Computed values

According to r2SCAN, an O vacancy near the interface of Si4O5N2 on Si(001) (0.3 Å into the amorphous Si4O5N2 from interface 1, total charge 0, reaction: Si-Si + NH3 → Si-NH2 + H-Si) (remark: one path at one site in one model; an end point may not be fully relaxed; more than one step, with one saddle converged; not checked against measurements) has an energy at the top of the minimum-energy path relative to the unreacted neutral site and isolated NH₃ of 1.83 eV.